formula, symmetry, system, method, result
CsZr2(AsO4)3, R-3c, at 300 K, r2SCAN meta-GGA, lattice thermal conductivity 1.6 W/(m K); isotopically pure lattice thermal conductivity 1.6 W/(m K); lattice thermal diffusivity 0.84 mm²/s; heat capacity weighted anharmonic linewidth percent of frequency 3.3
BaMo2O5(SeO3)2, Cmc21, at 300 K, r2SCAN meta-GGA, lattice thermal conductivity 1.2 W/(m K); isotopically pure lattice thermal conductivity 1.2 W/(m K); lattice thermal conductivity in 100 nm grains 1.1 W/(m K); lattice thermal diffusivity 0.58 mm²/s; heat capacity weighted anharmonic linewidth percent of frequency 4.0